Computed values

Formula	System	Functional	Remark	Reverse reaction barrier with respect to separately adsorbed products [eV]
dissociation of adsorbed SiI into I* and Si* on Mo(110) at a Si precoverage of 16.9 nm⁻²	slab cell with a surface area of 1.12 nm²	rev-vdW-DF2	this method missed its lab check on clean surfaces' barriers; the barrier may be too high, as the path starts above the reactants' lowest state; the saddle has no imaginary mode on a rigid slab	0.28